{"formula": "underdense amorphous InGaZnO4 of density 5.53 g/cm³", "case": "O atom (bonded to 2 In and 1 Zn; 3.45 Å from the defect) at an O vacancy holding one H (charge -1; as H on metal; the missing O was bonded to 3 In and 1 Ga; nearest metals Zn at 1.4 Å, In at 1.8 Å, In at 2.3 Å, Ga at 3.0 Å and Ga at 3.5 Å)", "xc": "r²SCAN", "remark": "not checked against measurements; a learned potential made the glass; metals trap two of the electrons, and in HSE06 such forms are almost never as stable as charge +1; includes a lasting rearrangement of the glass; without the cell's charged background, about 0.2 eV higher per unit of positive charge; with the core hole its sign may differ", "O 1s binding energy shift without final-state effects, relative to the O average in the defect-free film [eV]": -0.48, "initial-state ΔBE(O 1s) vs. the same atom without the defect [eV]": 0.02}